Calculated properties

Formula	Symmetry	Method	Compound E_f per In atom (RPA) [eV]
zinc-blende InSb	F-43m	derived from the RPA on formation and cohesion (on r2SCAN's orbitals)	-0.33